beta-trisilicon tetranitride, Ti–H complex (Ti_Si–H_i), minimum-energy configuration at every charge state
functional: DD-r2SCAN
remark: not checked against measurements
trap level Et − Ev (0/+): 3.19 eV
∂(ε(+1/0) − E_VBM)/∂P: 10 meV/GPa
d(EC − ET)/dp, +1/0 level: 4 meV/GPa

amorphous In-Ga-Zn oxide (In:Ga:Zn = 2:1:3), Zn atom (bonded to 4 O at 1.85 to 2.35 Å), defect-free, quenched sample 7
functional: LAK on r2SCAN geometries
remark: such values missed their lab check; a learned potential made the glass
⁶⁷Zn quadrupole coupling C_Q (eQV_zz/h): 49.9 MHz

borophosphosilicate glass with three B and two P to 14 Si (modelled as Si28B6P4O75), reaction Si-O + HCl → Si-Cl + H-O of one molecule with one Si-O bond, at one 1.61 Å bond picked as typical, with the attacked Si bonded to 4 O, and the leaving O to 2 Si at an angle of 150° to the bond
functional: r2SCAN on r2SCAN+rVV10 geometries
remark: the same calculation in r2SCAN+rVV10 missed its lab check on reaction energies; the glass is a bond-switching model
reaction energy relative to the gas-phase molecule and the pristine glass (negative = exothermic): 1.21 eV

amorphous Al2O3 with 7.2 F per nm², C atom (bonded to 3 H and C; one of 2 alike) of intact adsorbed acetylacetone (enol), coverage 0.90 per nm²
functional: PBEsol ΔSCF on r2SCAN+rVV10 geometries
remark: not checked against measurements; one small patch, and a learned potential made the glass; the surface is metastable, as it has a lower form
core-level C 1s binding-energy shift relative to C bonded to 3 H and C in gaseous Hacac, a mean over 2 such atoms: 0.47 eV